formula; symmetry; system; method; result
zirconium tantalum carbide (Zr2TaC2); C2/c; single vanadium impurity atom; r2SCAN; "solution enthalpy ΔH_sol of vanadium 0.41 eV; enthalpy of dissolution per V atom at saturation 0.56 eV; V impurity relaxation volume Ω_rel -3.5 Å³"
Ca2RhZn6 intermetallic; P-3m1; (11-20) face; r2SCAN; surface energy σ 0.89 J m⁻²
LaMnN2; I-42d; -; r2SCAN; "maximum local magnetic moment 2.85 μ_B; μ0M 0.00 T; unsigned degree of spin polarisation at EF 0.00 %; E(lowest non-FM order) − E(FM) -141 meV per magnetic atom"
BeNi7C32O32; R3; -; DD-r²SCANH; DD-r²SCANH Eg(min. direct) − Eg(fundamental) 0.00 eV
LaNi4Sb3O12; P1; -; r2SCAN; average volume per atom 11.6 A^3/atom
CaCe2PN5; I4/mcm; -; r2SCAN; average volume per atom 13.0 A^3/atom
6H-Ba4Ta2O9; P63/m; -; G₀W₀@r²SCAN, before the exciton; calculated G₀W₀ quasiparticle gap (excitonic effects neglected) 6.09 eV
Cu5Sn2Te7; C2; -; r2SCAN; average volume per atom 28.0 A^3/atom
Y16CoSe15S16; P1; -; r2SCAN; "density 4.58 g/cm^3; energy relative to competing phases 26 meV atom⁻¹; E_coh 5.19 eV atom⁻¹; DOS at EF 0.01 per eV per atom"
LaMnSbO6; P312; -; r²SCAN+U (on a learned potential's structures, which DFT didn't relax again where its forces were small, with any size correction from that potential's own relaxations); 3D percolation barrier for vacancy-mediated O migration 2.48 eV
aluminum arsenite; R-3; scheme: MBD-FI, parts: layers; HSE06+MBD-FI (on r²SCAN+rVV10's structures); interlayer binding energy (HSE06+MBD-FI) 9.7 meV/Å²
strontium palladium ruthenium oxide (Sr8Pd23RuO32); I-4m2; -; r2SCAN; E_form -1.31 eV atom⁻¹
Sc6SbS5; C2/m; (131) face; r2SCAN; surface energy σ 0.54 J m⁻²
Ag6GeO4(SO4); I41/amd; -; HSE06; "calculated smallest valence-to-conduction band separation at the same k-point 0.88 eV; density 6.27 g/cm^3; energy relative to competing phases -2 meV atom⁻¹"
Nb4AlC2; Cmcm; (130) surface; the study of adsorption in HSE06+D4 (starting from r²SCAN's structures); "energy of adsorption of hydrogen from D4-corrected HSE06 -1.51 eV; energy of adsorption of chlorine from D4-corrected HSE06 -2.93 eV; hydrogen adsorption energy minus chlorine adsorption energy using HSE06 with the D4 dispersion correction 1.42 eV"
yttrium nickel rhodium boride (Y2NiRh4B4); Fmmm; -; r2SCAN; E_form -0.72 eV atom⁻¹
CaPb3 intermetallic; Pm-3m; -; r2SCAN; E_form -0.41 eV atom⁻¹
zircon-type scandium arsenate; -; start: r²SCAN; G₀W₀@r²SCAN; "lowest direct QP gap from one-shot GW starting from r2SCAN 6.98 eV; energy difference between the lowest direct and fundamental quasiparticle gaps (G₀W₀, r²SCAN starting point) 0.00 eV"
bismuth scandium oxide (BiSc2O2); I4/mmm; -; r²SCAN+rVV10; E_form -2.83 eV atom⁻¹
Ba6Fe8S15; I4/m; -; r²SCAN+rVV10; "shear modulus G 26 GPa; Young's modulus E 66 GPa"
titanium niobium oxide (Ti2NbO6); P42/mnm; (110) face; r2SCAN; r2SCAN E_ads(H2, molecular) -0.16 eV
PtSi15C16; Cm; -; r2SCAN; bulk elastic modulus 224 GPa
Ni3Ir2 intermetallic; C2/m; (21-1) face; r2SCAN; work function Φ 5.25 eV
Sc2GeTe; R-3m; -; r2SCAN; "density 5.15 g/cm^3; energy relative to competing phases 20 meV atom⁻¹; E_coh 4.73 eV atom⁻¹; DOS at EF 0.13 per eV per atom"